Relaxed structures from a DFT study of these cases:
- an O vacancy with added H near the interface of amorphous La2O3 on amorphous SiO2
- an O vacancy near the interface of amorphous La2O3 on amorphous SiO2

They can include metastable forms and reference structures, such as a clean host or a free molecule. Learned potentials proposed many of the starting structures, and made any amorphous part.

A periodic cell (HLa36O123Si35, charge -1), relaxed in r2SCAN:
195
Lattice="11 0 0 0 11 0 0 0 26.0342" pbc="T T T"
Si 1.359 3.893 0.064
La 4.902 10.421 0.109
O 5.72 8.074 0.267
O 0.935 8.192 0.357
La 1.337 0.867 0.469
O 7.401 10.827 0.583
O 9.969 0.426 0.802
La 8.708 2.986 0.79
O 2.721 3.334 0.824
O 0.109 3.291 0.895
La 10.316 6.428 0.953
O 3.005 10.443 1.091
La 2.806 7.011 1.409
O 6.115 3.238 1.514
O 8.771 4.948 2.207
La 7.25 8.957 2.508
O 5.377 10.526 2.457
O 0.893 6.101 2.631
O 9.516 8.244 2.569
O 8.591 2.004 2.842
La 6.443 5.292 2.798
O 1.295 0.96 2.886
O 4.082 5.677 2.927
La 10.076 0.041 3.284
La 2.66 3.785 3.335
La 6.345 1.512 3.426
O 2.771 8.277 3.372
La 3.08 10.592 3.52
O 6.424 7.445 4.022
O 4.094 2.236 4.089
La 9.573 3.855 4.299
La 0.138 7.552 4.275
O 7.952 10.207 4.401
O 6.94 3.994 4.528
O 0.972 3.609 4.913
O 0.426 9.864 4.851
O 10.095 1.593 5.03
La 4.024 7.138 4.968
O 3.569 4.913 5.634
O 9.999 5.748 5.633
O 6.339 1.378 5.758
La 1.218 1.431 5.893
O 3.027 10.701 5.941
O 1.819 7.33 6.069
La 7.538 8.505 6.114
La 5.292 3.41 6.159
La 8.478 0.944 6.498
La 1.437 5.099 6.746
O 5.269 8.148 6.834
La 1.089 9.325 7.103
O 9.588 8.27 7.292
O 8.78 3.134 7.488
La 4.76 10.49 7.63
O 10.665 0.372 7.692
O 1.569 2.819 7.742
O 7.387 10.207 7.672
La 8.848 5.681 7.828
O 6.26 4.892 8.016
O 4.961 1.99 8.27
O 10.901 5.215 8.588
O 2.652 10.02 8.591
La 4.954 6.754 8.917
O 2.878 5.473 8.971
La 10.564 2.705 9.116
La 7.031 2.907 9.178
La 9.309 9.741 9.192
La 3.196 2.994 9.408
O 4.955 9.052 9.788
O 8.827 1.329 9.958
O 8.589 4.41 10.079
La 1.037 5.995 10.435
O 0.27 8.815 10.468
O 1.097 3.675 10.745
La 2.71 9.912 10.811
O 2.602 1.264 10.924
O 5.825 6.503 11.184
H 2.99 7.34 11.282
O 6.483 2.441 11.511
La 6.376 8.806 11.548
O 8.472 9.938 11.453
O 4.11 3.814 11.6
La 8.025 5.418 11.967
La 8.494 1.179 12.191
Si 5.373 3.172 12.419
O 4.873 10.536 12.371
La 1.97 2.612 12.601
La 10.229 8.766 12.582
O 10.68 6.274 12.661
La 4.298 6.041 12.877
O 10.985 1.449 12.964
O 1.542 9.668 13.079
O 8.851 3.448 13.194
O 5.998 4.422 13.228
O 1.956 5.077 13.229
O 8.162 7.602 13.342
O 4.626 2.061 13.391
Si 4.756 0.447 13.667
Si 0.576 5.645 13.855
O 5.66 7.719 13.897
O 9.491 10.686 14.022
Si 10.583 0.791 14.405
O 3.356 0.174 14.451
Si 2.046 10.203 14.496
O 6.108 0.308 14.6
Si 7.122 7.749 14.576
Si 9.446 3.523 14.677
O 10.764 4.501 14.693
O 0.949 6.836 14.955
O 0.888 0.151 15.178
O 9.925 2.061 15.243
O 2.487 8.925 15.417
O 7.362 9.125 15.42
O 3.53 6.386 15.46
O 8.28 4.091 15.681
O 7.412 6.585 15.687
Si 2.22 7.386 15.777
Si 6.708 10.508 15.881
O 5.643 4.766 16.198
Si 7.25 5.139 16.35
Si 4.243 5.433 16.624
O 7.804 0.396 16.686
O 5.459 10.239 16.888
O 3.116 4.32 16.973
O 2.086 7.335 17.396
O 0.982 2.888 17.732
O 4.488 6.413 17.891
Si 8.288 1.153 18.018
O 7.612 5.167 17.951
O 9.899 1.335 18.099
O 7.571 2.597 18.169
Si 2.382 3.547 18.189
Si 3.339 7.436 18.433
Si 5.198 9.888 18.432
O 3.924 8.918 18.547
O 3.414 2.395 18.647
Si 10.759 2.546 18.745
O 9.771 3.828 18.904
Si 8.147 3.946 18.87
O 6.535 9.176 19.057
O 4.847 0.244 19.251
O 7.873 0.366 19.36
O 1.953 4.55 19.399
Si 3.776 1.313 19.789
O 2.869 6.948 19.873
Si 7.606 9.935 20.018
O 0.373 2.164 20.206
O 2.44 0.535 20.265
O 9.045 9.217 20.254
O 7.631 4.062 20.399
Si 2.51 5.535 20.554
O 4.416 2.161 21.016
Si 1.111 1.006 21.081
O 3.853 4.817 21.085
O 0.318 8.196 21.231
O 0.059 10.796 21.174
Si 10.256 9.411 21.341
O 6.824 10.155 21.408
O 1.489 5.925 21.76
Si 4.409 3.532 21.873
Si 7.468 3.807 21.982
Si 1.329 7.477 22.281
O 2.849 8.095 22.263
O 5.891 3.868 22.369
O 1.642 1.554 22.51
O 8.015 2.343 22.455
O 8.18 4.981 22.81
O 9.543 9.425 22.778
Si 6.291 10.1 22.901
O 4.74 9.689 23.088
O 3.505 3.336 23.2
Si 3.863 8.37 23.474
O 6.364 0.563 23.585
O 7.159 9.035 23.749
Si 2.456 2.189 23.771
O 4.901 7.19 23.823
O 0.816 7.752 23.783
Si 7.566 1.647 23.868
O 8.976 7.127 23.99
Si 8.741 8.703 23.956
Si 8.319 5.663 24.274
O 8.796 0.825 24.547
O 1.355 2.989 24.671
O 0.954 10.328 24.738
O 3.366 1.319 24.779
O 3.037 8.663 24.849
O 7.017 2.728 24.896
O 6.864 5.932 24.976
Si 1.329 8.818 24.974
O 9.227 4.899 25.316
Si 5.526 6.809 25.305
O 9.168 9.295 25.394
La 4.874 3.472 25.715
O 1.374 5.47 25.935
Si 8.832 10.828 25.881
O 4.547 5.752 26.024

A periodic cell (HLa36O123Si35, charge +3), relaxed in r2SCAN:
195
Lattice="11 0 0 0 11 0 0 0 26.0342" pbc="T T T"
O 4.731 5.829 0.281
O 0.946 8.2 0.334
O 5.825 8.184 0.273
La 1.378 0.861 0.386
O 7.456 10.907 0.586
O 2.804 3.356 0.715
O 10.013 0.476 0.822
La 8.779 3.003 0.754
La 10.355 6.439 0.829
O 0.217 3.374 0.941
O 3.053 10.448 1.061
La 2.818 7.153 1.37
O 6.063 3.236 1.509
O 8.757 4.972 2.195
La 7.319 9.023 2.371
O 5.41 10.665 2.416
O 0.965 6.13 2.526
O 9.551 8.293 2.541
La 6.338 5.327 2.667
O 8.632 2.066 2.9
O 1.382 0.988 2.953
La 2.358 3.981 3.07
O 3.985 5.669 3.171
La 10.149 0.11 3.286
La 6.46 1.579 3.341
O 2.729 8.393 3.358
La 3.212 10.62 3.388
O 6.387 7.51 3.887
La 0.11 7.525 4.209
La 9.435 4.042 4.294
O 8.012 10.322 4.312
O 6.846 3.948 4.443
O 3.544 2.647 4.592
O 0.883 4.114 4.913
O 10.277 1.773 5.011
La 4.109 7.302 4.951
O 0.162 9.756 5.049
O 9.379 6.203 5.518
La 1.492 1.788 5.603
O 6.209 1.297 5.719
La 7.69 8.393 5.915
O 3.032 10.731 5.99
La 5.25 3.512 6.12
O 1.723 7.458 6.091
La 8.546 0.983 6.316
O 3.972 5.532 6.484
O 5.52 8.256 6.704
La 1.637 5.253 6.905
La 1.349 9.545 6.981
La 5.12 10.731 7.33
O 8.783 3.055 7.529
O 7.487 10.387 7.582
O 1.709 2.865 7.669
O 10.691 0.264 7.842
La 8.78 5.631 7.86
O 8.749 7.915 8.015
O 6.331 4.905 8.092
O 5.046 2.025 8.252
O 10.959 5.222 8.563
La 4.845 6.658 8.599
O 3.364 9.169 8.711
La 10.667 2.591 9.011
La 7.09 2.908 9.238
O 2.889 5.453 9.166
La 9.287 9.876 9.204
La 3.25 2.966 9.423
O 4.59 9.302 9.542
O 8.917 1.361 10.07
O 8.511 4.603 10.164
La 1.017 5.898 10.508
O 0.215 8.887 10.579
O 1.068 3.599 10.71
O 2.465 1.188 10.792
La 2.478 9.915 10.953
O 5.847 6.665 11.094
H 2.933 7.45 11.397
O 8.332 9.803 11.407
O 6.467 2.382 11.539
O 4.079 3.76 11.606
La 6.234 8.813 11.698
La 7.995 5.326 12.162
La 8.487 1.148 12.264
Si 5.339 3.114 12.428
O 4.667 10.465 12.396
La 1.91 2.597 12.592
O 10.547 6.263 12.675
La 10.184 8.775 12.702
La 4.242 6.016 12.83
O 0.017 1.387 13.043
O 1.864 5.1 13.082
O 1.484 9.678 13.129
O 8.837 3.361 13.229
O 5.959 4.399 13.191
O 8.049 7.637 13.268
O 4.57 2.009 13.377
Si 4.669 0.401 13.703
Si 0.517 5.631 13.827
O 5.601 7.713 13.864
O 9.46 10.661 14.024
O 3.276 0.186 14.508
O 6.066 0.216 14.541
Si 10.571 0.739 14.483
O 10.776 4.432 14.644
Si 7.063 7.734 14.577
Si 2.01 10.162 14.575
Si 9.446 3.468 14.72
O 0.924 6.815 14.901
O 0.815 0.035 15.278
O 9.909 2.012 15.286
O 3.497 6.297 15.392
O 2.511 8.849 15.383
O 7.331 9.098 15.407
O 7.395 6.523 15.597
O 8.278 4.077 15.67
Si 2.211 7.315 15.756
Si 6.675 10.488 15.887
O 5.63 4.727 16.155
Si 7.224 5.106 16.35
O 7.769 0.407 16.648
Si 4.221 5.373 16.599
O 3.099 4.265 16.944
O 5.431 10.219 16.878
O 2.073 7.267 17.363
O 0.958 2.87 17.716
O 4.475 6.385 17.832
O 7.589 5.151 17.936
Si 8.258 1.138 18.012
O 9.868 1.325 18.077
O 7.538 2.581 18.179
Si 2.367 3.505 18.179
Si 3.329 7.4 18.406
Si 5.178 9.855 18.432
O 3.9 8.886 18.501
O 3.404 2.358 18.635
Si 10.735 2.53 18.733
O 9.743 3.811 18.899
Si 8.124 3.932 18.873
O 6.517 9.133 19.043
O 4.839 0.207 19.253
O 7.855 0.313 19.331
O 1.962 4.519 19.386
Si 3.769 1.282 19.782
O 2.874 6.922 19.852
Si 7.601 9.884 20
O 0.359 2.146 20.188
O 2.433 0.507 20.26
O 9.042 9.177 20.262
O 7.599 4.075 20.401
Si 2.521 5.506 20.534
O 4.412 2.136 21.014
Si 1.097 0.985 21.052
O 3.873 4.802 21.069
O 0.372 8.195 21.211
O 0.039 10.785 21.169
Si 10.274 9.38 21.321
O 6.818 10.105 21.399
O 1.516 5.905 21.755
Si 4.413 3.514 21.851
Si 7.457 3.825 21.981
Si 1.373 7.459 22.254
O 2.914 8.044 22.291
O 5.884 3.839 22.413
O 1.635 1.535 22.487
O 8.035 2.375 22.469
O 8.145 5.022 22.818
O 9.598 9.363 22.785
Si 6.349 10.044 22.904
O 3.505 3.334 23.196
O 4.806 9.63 23.197
Si 3.901 8.312 23.519
O 6.448 0.506 23.611
Si 2.46 2.171 23.721
O 7.215 8.967 23.745
O 0.847 7.751 23.761
Si 7.612 1.644 23.86
O 4.889 7.108 23.954
Si 8.799 8.685 23.978
O 9.05 7.11 24.145
Si 8.346 5.646 24.288
O 8.876 0.878 24.555
O 1.343 2.949 24.649
O 3.369 1.298 24.745
O 0.972 10.332 24.739
O 7.041 2.69 24.928
O 3.052 8.653 24.879
Si 1.347 8.813 24.933
O 6.914 5.915 25.059
O 9.267 4.831 25.293
Si 5.615 6.851 25.407
O 9.199 9.334 25.41
La 4.936 3.562 25.581
O 1.46 5.493 25.865
Si 8.888 10.874 25.871
Si 1.417 3.912 26.012
La 4.947 10.523 26.014

A periodic cell (HLa36O123Si35, charge +4, net moment 1 μB), relaxed in r2SCAN:
195
Lattice="11 0 0 0 11 0 0 0 26.0342" pbc="T T T"
Si 1.219 3.948 0.019
O 4.687 5.87 0.341
O 5.939 8.171 0.279
La 1.354 0.844 0.379
O 0.974 8.155 0.435
La 8.759 2.977 0.644
O 2.696 3.641 0.691
La 10.145 6.569 0.723
O 7.415 10.921 0.651
O 9.989 0.46 0.802
O 0.111 3.293 1.019
O 3.06 10.517 1.077
La 2.624 6.73 1.49
O 5.474 3.172 1.725
O 8.64 5.074 2.014
La 7.219 9.013 2.37
O 5.398 10.535 2.479
O 0.543 6.031 2.571
O 8.635 2.16 2.772
La 6.352 5.28 2.843
O 9.524 8.63 2.786
O 1.549 1.135 2.943
La 3.066 3.368 3.022
La 10.09 0.138 3.242
O 2.584 8.146 3.335
La 6.43 1.53 3.374
O 3.99 5.494 3.428
La 3.159 10.444 3.425
La 10.171 4.071 3.7
O 6.37 7.524 3.982
La 0.249 7.686 4.176
O 7.994 10.596 4.334
O 4.074 1.953 4.572
O 6.704 3.865 4.556
O 1.446 3.71 4.673
O 0.62 10.088 4.907
O 10.271 1.889 4.959
La 4.063 7.368 5.136
O 10.231 5.675 5.432
La 1.406 1.556 5.587
O 5.96 1.218 5.758
La 7.627 8.673 5.903
O 3.453 9.884 5.88
O 1.744 7.454 6.143
La 8.486 1.229 6.278
La 5.288 3.615 6.319
La 1.534 5.125 6.577
O 3.914 5.541 6.828
O 5.609 8.182 6.905
La 1.462 9.552 7.027
O 1.817 2.835 7.518
La 8.991 5.626 7.548
O 9.125 8.001 7.528
O 7.561 10.446 7.485
O 10.611 0.41 7.6
O 8.802 3.126 7.616
La 5.026 10.548 7.559
O 6.605 5.044 7.988
O 5.304 2.22 8.352
O 0.075 5.057 8.388
O 2.863 10.96 8.564
La 5.071 6.714 8.734
La 10.729 2.511 8.87
La 9.383 9.9 9.044
La 3.207 2.322 9.369
La 7.213 3.176 9.372
O 4.817 8.987 9.718
O 8.966 1.441 10.021
H 2.472 7.326 9.976
O 8.911 4.946 10.273
O 2.864 6.507 10.306
O 0.323 8.9 10.343
O 1.131 3.423 10.618
La 0.473 5.573 10.591
La 2.685 9.932 10.769
O 5.98 6.535 11.047
O 2.596 1.085 11.18
O 8.459 9.795 11.229
O 4.098 3.697 11.405
O 6.546 2.455 11.576
La 6.31 8.849 11.582
La 8.535 1.161 12.205
La 7.955 5.416 12.283
O 4.814 10.494 12.345
Si 5.308 3.133 12.356
La 4.191 6.022 12.615
La 10.24 8.807 12.558
La 1.944 2.595 12.701
O 10.446 6.263 12.764
O 0.014 1.367 12.99
O 1.764 5.108 13.002
O 1.57 9.536 12.989
O 8.851 3.372 13.208
O 5.813 4.453 13.154
O 4.563 2.036 13.326
O 8.07 7.722 13.252
Si 4.691 0.423 13.648
O 5.59 7.632 13.731
Si 0.478 5.623 13.867
O 9.455 10.616 13.925
O 3.254 0.173 14.366
Si 10.568 0.686 14.413
Si 2.039 10.087 14.435
Si 7.015 7.735 14.518
O 6.025 0.276 14.58
Si 9.445 3.429 14.711
O 10.788 4.385 14.669
O 0.927 6.799 14.908
O 0.818 10.929 15.14
O 9.903 1.95 15.234
O 2.573 8.812 15.284
O 3.495 6.251 15.351
O 7.18 9.077 15.401
O 7.377 6.474 15.484
O 8.271 4.043 15.652
Si 2.242 7.3 15.719
Si 6.614 10.501 15.904
O 5.62 4.698 16.151
Si 7.211 5.088 16.314
O 7.768 0.362 16.646
Si 4.209 5.351 16.578
O 5.388 10.289 16.927
O 3.085 4.248 16.951
O 2.08 7.295 17.322
O 0.917 2.887 17.723
O 4.452 6.377 17.809
O 7.573 5.148 17.903
Si 8.239 1.129 17.998
O 9.845 1.333 18.062
O 7.504 2.569 18.141
Si 2.334 3.508 18.187
Si 3.316 7.401 18.388
O 3.887 8.884 18.511
Si 5.142 9.879 18.47
O 3.346 2.348 18.667
Si 10.694 2.54 18.738
O 9.688 3.807 18.922
Si 8.069 3.92 18.854
O 6.485 9.157 19.073
O 4.784 0.208 19.326
O 7.847 0.327 19.337
O 1.923 4.527 19.389
Si 3.704 1.285 19.826
O 2.824 6.935 19.831
Si 7.572 9.91 20.021
O 0.309 2.155 20.198
O 2.372 0.509 20.317
O 8.997 9.187 20.323
O 7.499 4.031 20.379
Si 2.467 5.53 20.526
Si 1.032 1.007 21.085
O 4.314 2.155 21.068
O 3.824 4.838 21.078
O 10.974 10.81 21.228
O 0.331 8.216 21.29
Si 10.23 9.397 21.376
O 6.782 10.166 21.416
O 1.46 5.91 21.755
Si 4.324 3.548 21.874
Si 7.363 3.823 21.964
Si 1.328 7.446 22.308
O 2.876 8.006 22.336
O 5.801 3.842 22.446
O 1.548 1.581 22.527
O 7.941 2.393 22.521
O 8.061 5.043 22.765
O 9.565 9.372 22.85
Si 6.277 10.065 22.903
O 3.394 3.415 23.223
O 4.745 9.624 23.195
Si 3.872 8.293 23.547
O 6.337 0.517 23.642
Si 2.356 2.246 23.749
O 0.834 7.709 23.84
O 7.152 9.005 23.756
Si 7.502 1.642 23.89
O 4.88 7.108 23.995
Si 8.72 8.691 24.001
Si 8.265 5.62 24.249
O 8.937 7.109 24.175
O 8.771 0.87 24.585
O 1.215 2.972 24.702
O 3.282 1.404 24.794
O 0.946 10.268 24.82
O 3.056 8.638 24.927
O 6.926 2.658 24.999
Si 1.361 8.758 25.02
O 6.838 5.823 25.061
O 9.235 4.805 25.209
Si 5.605 6.846 25.448
O 9.116 9.302 25.463
La 4.838 3.61 25.559
O 1.109 5.52 25.864
Si 8.826 10.86 25.899
La 4.911 10.486 26.026

A periodic cell (HLa36O123Si35, charge +4, net moment 1 μB), relaxed in r2SCAN:
195
Lattice="11 0 0 0 11 0 0 0 26.0342" pbc="T T T"
O 1.305 5.436 0.235
Si 1.375 3.818 0.28
O 5.686 8.051 0.277
O 0.98 8.184 0.323
La 1.384 0.751 0.48
O 7.428 10.856 0.609
La 8.798 2.989 0.659
La 10.192 6.649 0.737
O 10.01 0.395 0.806
O 2.79 3.321 0.954
O 0.168 3.156 1.127
O 3.072 10.328 1.115
La 2.918 7.141 1.325
O 6.014 3.279 1.601
O 8.821 5.054 2.083
La 7.236 8.965 2.378
O 5.429 10.541 2.395
O 0.908 5.967 2.487
O 9.558 8.32 2.526
O 8.702 2.064 2.763
La 6.583 5.27 2.834
O 4.174 5.79 2.915
O 1.372 0.732 3.076
La 10.07 0.005 3.251
La 6.489 1.516 3.267
La 2.993 3.824 3.345
O 2.678 8.263 3.409
La 3.282 10.55 3.483
La 9.943 3.907 3.934
O 6.475 7.49 4.021
La 0.262 7.565 4.161
O 7.929 10.4 4.249
O 4.191 2.07 4.314
O 7.005 3.848 4.549
O 1.194 3.639 4.758
La 4.11 7.167 4.949
O 10.166 1.689 4.989
O 0.057 9.604 5.12
O 10.175 5.729 5.516
O 5.926 1.127 5.634
O 3.709 4.942 5.605
La 1.296 1.463 5.754
La 7.552 8.629 5.987
O 1.855 7.347 6.067
O 2.879 10.614 6.126
La 5.412 3.513 6.239
La 8.46 1.141 6.353
La 1.462 5.098 6.695
O 5.392 8.268 6.785
La 1.285 9.282 7.147
O 7.408 10.44 7.53
O 1.629 2.798 7.646
O 8.654 3.093 7.607
La 4.911 10.597 7.57
O 10.566 0.409 7.709
La 8.814 5.626 7.713
O 8.931 7.973 7.77
O 6.22 5.032 8.008
O 5.103 2.055 8.273
O 10.907 5.163 8.523
O 3.074 9.148 8.68
O 2.882 5.476 8.927
La 4.791 6.886 8.912
La 10.633 2.634 9.051
La 9.272 9.941 9.168
La 3.234 3.018 9.354
La 7.043 3.049 9.358
O 4.987 9.305 9.753
O 8.886 1.424 10.08
O 8.457 4.78 10.119
La 1.047 5.927 10.4
O 0.214 8.979 10.453
O 2.489 1.23 10.726
O 1.109 3.659 10.662
La 2.591 9.953 10.919
O 5.872 6.718 11.123
H 3.055 7.355 11.19
O 8.398 9.842 11.367
O 4.126 3.795 11.534
O 6.475 2.369 11.603
La 6.271 8.925 11.76
La 8.025 5.428 12.187
La 8.498 1.185 12.29
Si 5.338 3.152 12.43
O 4.654 10.539 12.435
La 1.942 2.631 12.557
O 10.598 6.311 12.603
La 10.237 8.83 12.642
La 4.274 6.065 12.885
O 0.063 1.415 13.028
O 1.904 5.138 13.035
O 1.538 9.683 13.101
O 8.85 3.417 13.198
O 5.967 4.445 13.176
O 8.111 7.702 13.315
O 4.527 2.085 13.393
Si 4.652 0.474 13.74
Si 0.551 5.671 13.771
O 5.643 7.729 13.892
O 9.48 10.695 13.986
O 3.262 0.236 14.538
Si 10.595 0.766 14.464
O 6.053 0.295 14.57
O 10.804 4.47 14.581
Si 7.103 7.787 14.611
Si 2.026 10.172 14.564
Si 9.47 3.515 14.692
O 0.951 6.845 14.857
O 9.926 2.05 15.247
O 0.809 0.021 15.259
O 3.501 6.292 15.4
O 2.541 8.859 15.367
O 7.311 9.166 15.427
O 8.314 4.136 15.65
O 7.435 6.579 15.629
Si 2.221 7.328 15.747
Si 6.67 10.56 15.913
O 5.66 4.767 16.144
Si 7.254 5.149 16.355
O 7.801 0.466 16.628
Si 4.239 5.376 16.609
O 5.443 10.325 16.931
O 3.141 4.244 16.965
O 2.071 7.275 17.352
O 0.946 2.904 17.744
O 4.477 6.396 17.837
O 7.605 5.193 17.942
Si 8.261 1.188 18.005
O 9.868 1.363 18.115
O 7.543 2.632 18.149
Si 2.372 3.512 18.197
Si 3.328 7.415 18.396
O 3.89 8.905 18.463
Si 5.154 9.894 18.463
O 3.362 2.339 18.686
Si 10.73 2.572 18.774
O 9.734 3.849 18.943
Si 8.116 3.967 18.88
O 6.485 9.165 19.082
O 4.777 0.2 19.342
O 7.802 0.367 19.307
O 1.978 4.547 19.387
Si 3.722 1.293 19.86
O 2.883 6.946 19.85
Si 7.58 9.945 19.998
O 0.347 2.201 20.238
O 9.029 9.256 20.251
O 2.393 0.546 20.4
O 7.547 4.072 20.398
Si 2.509 5.538 20.538
O 4.37 2.166 21.075
O 3.83 4.832 21.142
Si 1.049 1.058 21.153
O 0.329 8.26 21.215
Si 10.233 9.444 21.336
O 10.983 10.862 21.271
O 6.838 10.188 21.418
O 1.47 5.947 21.728
Si 4.369 3.539 21.914
Si 7.414 3.825 21.976
Si 1.329 7.495 22.226
O 2.856 8.108 22.243
O 5.854 3.849 22.45
O 8.004 2.382 22.483
O 1.536 1.637 22.606
O 8.121 5.02 22.801
O 9.529 9.367 22.788
Si 6.294 10.123 22.892
O 4.741 9.72 23.127
O 3.478 3.357 23.277
Si 3.891 8.361 23.426
O 6.363 0.571 23.63
Si 2.402 2.238 23.832
O 4.961 7.206 23.781
O 0.83 7.729 23.763
O 7.139 9.067 23.79
Si 7.564 1.662 23.871
Si 8.712 8.705 23.967
O 8.933 7.127 24.139
Si 8.281 5.637 24.271
O 8.81 0.861 24.576
O 0.994 10.319 24.746
O 3.31 1.335 24.845
O 1.357 3.041 24.835
O 3.068 8.625 24.83
Si 1.366 8.798 24.913
O 7.025 2.716 24.951
O 6.84 5.86 25.049
O 9.259 4.883 25.275
Si 5.513 6.799 25.272
O 9.165 9.29 25.418
La 4.889 3.512 25.638
O 4.452 5.778 25.942
Si 8.853 10.836 25.879
La 4.917 10.438 25.999

A periodic cell (HLa36O123Si35, charge +3), relaxed in r2SCAN:
195
Lattice="11 0 0 0 11 0 0 0 26.0342" pbc="T T T"
La 4.901 10.507 0.019
O 0.749 8.144 0.222
O 5.794 8.21 0.294
La 1.339 0.699 0.379
O 4.614 5.907 0.468
O 7.391 10.864 0.597
La 8.727 2.89 0.711
O 2.712 3.234 0.718
La 10.369 6.189 0.69
O 9.95 0.451 0.786
O 0.066 3.46 0.908
O 2.979 10.117 1.074
La 2.666 7.336 1.273
O 5.631 3.324 1.766
O 8.725 5.007 2.101
O 5.352 10.684 2.431
O 0.88 6.228 2.454
La 7.241 9.102 2.479
O 1.326 0.93 2.757
O 8.553 2.073 2.821
La 6.449 5.344 2.914
O 9.53 8.688 2.97
La 2.914 3.684 3.096
La 10.095 0.106 3.27
O 2.78 8.161 3.4
La 3.11 10.536 3.435
La 6.351 1.559 3.49
O 6.375 7.603 4.031
La 9.745 4.015 4.059
O 4.404 5.173 4.179
La 0.316 7.666 4.184
O 3.689 2.012 4.366
O 7.85 10.536 4.391
O 7.208 4.075 4.62
O 1.255 3.794 4.705
O 0.684 10.079 4.936
O 10.267 1.827 4.961
La 4.121 7.407 5.254
La 1.443 1.654 5.579
O 10.203 5.822 5.558
O 6.247 1.529 5.846
O 3.541 10.016 5.815
La 7.637 8.639 6.022
La 5.399 3.794 6.176
O 1.809 7.503 6.163
La 8.55 1.179 6.361
La 1.519 5.186 6.644
O 5.609 8.172 7.005
La 1.548 9.638 7.036
O 3.866 5.538 7.125
La 5.099 10.889 7.319
O 1.71 2.876 7.545
O 8.951 3.146 7.603
O 7.532 10.461 7.596
O 10.708 0.339 7.741
La 9.021 5.661 7.734
O 9.046 8.016 7.74
O 6.633 4.993 7.915
O 5.204 2.252 8.277
O 0.179 5.248 8.533
O 3.001 10.99 8.541
La 5.142 6.593 8.768
La 10.754 2.655 9.029
La 9.408 9.937 9.145
La 3.191 2.352 9.34
La 7.214 3.033 9.28
O 9.003 1.404 10.047
O 4.614 8.802 10.019
O 8.705 4.719 10.14
H 4.055 8.027 10.343
O 0.296 8.873 10.507
La 0.991 5.931 10.598
O 1.248 3.616 10.656
O 3.153 6.74 10.65
La 2.539 9.953 10.829
O 2.459 1.124 11.14
O 6.178 6.6 11.104
O 4.164 3.681 11.368
O 8.468 9.823 11.369
O 6.557 2.353 11.518
La 6.374 8.854 11.762
La 8.564 1.175 12.248
La 8.051 5.386 12.174
Si 5.37 3.107 12.31
O 4.774 10.512 12.347
La 4.277 6.023 12.629
La 1.969 2.679 12.672
O 10.566 6.292 12.67
La 10.247 8.818 12.69
O 0.051 1.433 13.046
O 5.942 4.411 13.08
O 1.871 5.163 13.067
O 1.569 9.601 13.078
O 8.856 3.369 13.245
O 4.595 2.052 13.318
O 8.136 7.674 13.343
Si 4.706 0.442 13.648
Si 0.528 5.666 13.837
O 5.646 7.681 13.82
O 9.499 10.684 14.014
O 3.309 0.196 14.439
O 6.072 0.261 14.542
Si 10.617 0.759 14.474
Si 2.068 10.143 14.514
O 10.795 4.456 14.641
Si 7.076 7.729 14.596
Si 9.47 3.474 14.732
O 0.928 6.859 14.891
O 0.866 0.012 15.218
O 9.96 2.024 15.301
O 3.498 6.269 15.358
O 2.574 8.85 15.362
O 7.274 9.104 15.428
O 7.386 6.517 15.621
O 8.303 4.081 15.688
Si 2.245 7.318 15.727
Si 6.633 10.505 15.889
O 5.633 4.689 16.126
Si 7.217 5.09 16.353
Si 4.206 5.319 16.547
O 7.739 0.39 16.67
O 3.091 4.185 16.875
O 5.371 10.257 16.866
O 2.069 7.244 17.33
O 0.912 2.813 17.686
O 4.443 6.301 17.813
O 7.557 5.137 17.946
Si 8.212 1.122 18.034
O 9.822 1.292 18.108
Si 2.33 3.458 18.117
O 7.5 2.57 18.176
Si 3.318 7.339 18.381
Si 5.128 9.837 18.407
O 3.889 8.825 18.47
O 3.342 2.318 18.642
Si 10.699 2.507 18.73
O 9.71 3.792 18.898
Si 8.089 3.915 18.876
O 6.481 9.128 18.998
O 4.756 0.157 19.267
O 1.904 4.514 19.277
O 7.781 0.322 19.364
Si 3.674 1.225 19.784
O 2.86 6.867 19.832
Si 7.534 9.871 19.988
O 2.331 0.441 20.238
O 0.324 2.138 20.191
O 8.976 9.166 20.237
O 7.557 4.036 20.405
Si 2.422 5.455 20.473
O 4.288 2.055 21.047
Si 1.02 0.951 21.055
O 3.699 4.7 21.101
O 0.341 8.219 21.137
O 10.918 10.791 21.206
Si 10.2 9.356 21.303
O 6.732 10.04 21.387
O 1.36 5.86 21.641
Si 4.284 3.435 21.88
Si 7.333 3.821 21.978
Si 1.284 7.403 22.171
O 2.849 7.908 22.276
O 5.761 3.813 22.376
O 1.59 1.477 22.486
O 7.904 2.398 22.549
O 7.947 5.069 22.801
O 9.512 9.229 22.76
Si 6.246 9.975 22.887
O 4.711 9.533 23.179
O 3.446 3.239 23.271
Si 3.802 8.221 23.52
O 6.336 0.439 23.593
O 0.711 7.667 23.668
O 7.122 8.911 23.733
Si 2.393 2.063 23.756
Si 7.449 1.608 23.892
Si 8.698 8.624 23.981
O 4.78 7.043 24.055
Si 8.173 5.594 24.303
O 8.904 7.05 24.254
O 8.747 0.879 24.569
O 0.841 10.272 24.642
O 1.257 2.815 24.688
O 3.279 1.155 24.773
O 2.886 8.572 24.825
Si 1.188 8.749 24.822
O 6.825 2.575 25.018
O 6.758 5.819 25.142
O 9.117 4.689 25.2
O 9.12 9.315 25.382
Si 5.52 6.845 25.513
La 4.837 3.64 25.685
O 1.469 5.396 25.784
Si 8.807 10.84 25.858
Si 1.353 3.823 26.017
